| Compound | Functional | Activation energy for host-metal diffusion in the solute-covered grain boundary [eV] | Residual solute content in the grains [at%] | Segregation energy E_seg [eV] | log₁₀ of the time to failure in hours |
|---|---|---|---|---|---|
| Cu(0.15% Zr) with Σ5(310) grain boundaries and 90 nm grain size | VASP (PBEsol) with Borisov's relation | 1.60 | 0.025 | -1.75 | 6.43 |